Within B3LYP, KAlTi7O16 (space group Pm) is found to have a high-frequency dielectric constant of 3.37, a lowest zone-center optical phonon frequency of 61 1/cm and a highest Γ-point phonon frequency including LO–TO splitting of 880 1/cm.